O vacancy in the near-interface region of amorphous SiO2 on a single MoS2 layer, 3.2 Å into the amorphous SiO2 from interface 1, total charge +1, reaction: Si-H-Si → Si-Si + H on a nearby anion; r2SCAN+rVV10 + harmonic transition-state theory (remark: one path at one site in one model; the products have a lower arrangement; only H's modes are counted; no tunnelling; not checked against measurements); reverse H/D kinetic isotope effect at 125 °C 4.3; reverse H/D kinetic isotope effect at 400 °C 2.5
regular Al–Sn bond near the a-Al2O3/SnO(001) interface, 0.7 Å into the SnO from interface 1, total charge 0, reaction: Al-Sn + HF → Al-F + H-Sn; r2SCAN+rVV10 + harmonic transition-state theory (remark: one path at one site in one model; may include a change elsewhere in the stack; more than one step, with one saddle converged; the end differs between HSE06 and r2SCAN; only H's modes are counted, with one too many at the saddle; no tunnelling; not checked against measurements); reverse H/D kinetic isotope effect at 125 °C 1.2; reverse H/D kinetic isotope effect at 400 °C 1.1
SiO2 on Si0.75Ge0.25(110) with the in-plane lattice parameter of the Si0.75Ge0.25 fixed to that of Si, Si dangling bond (backed by three Si, a centre of the Pb family) near the interface, 0.9 Å into the Si0.75Ge0.25 from interface 1, total charge 0, reaction: Si• + H2S → Si-SH + H; r2SCAN + harmonic transition-state theory (remark: one path at one site in one model; the bonds that change differ from those named; the released atom ends up bonded, not free; the products have a lower arrangement; only H's modes are counted, with one too many at the saddle; no tunnelling; not checked against measurements); reverse H/D kinetic isotope effect at 125 °C 1.9; reverse H/D kinetic isotope effect at 400 °C 1.3